First-principles data

[LDA] Sr₂HfNiO₆ (P4/mmm, tetragonal) (remark: doubtful: the average over energy may be far from the value at the Fermi level itself, and can even change the other way): density of states within about 0.2 eV of the Fermi energy = 1.031 states/eV per atom
[AM05] V₃Cr₃Ge₂ (Pmm2, orthorhombic): density of states within about 0.2 eV of the Fermi energy = 0.486 states/eV per atom